First-principles data

Task: estimate the hybrid DFT (HSE06) result for ytterbium oxide chloride (space group R-3m, no. 166).
Answer: theoretical band gap energy Eg of the free-standing monolayer 4.48 eV

Q: What does hybrid DFT (HSE06) give for FeGeF4 (space group C2/c)?
A: The theoretical band gap energy Eg of the free-standing monolayer is 3.91 eV.

Q: What does r²SCAN+rVV10 give for S3SiSn (space group P21/c, no. 14)?
A: The theoretical band gap energy Eg of the free-standing monolayer is 2.50 eV, the theoretical smallest direct gap of the isolated layer is 2.51 eV and the theoretical monolayer band gap with spin-orbit coupling is 2.47 eV.

Q: What does hybrid DFT (HSE06) give for dibismuth tritelluride (space group Fmm2, no. 42)?
A: The theoretical band gap energy Eg of the free-standing monolayer is 1.34 eV.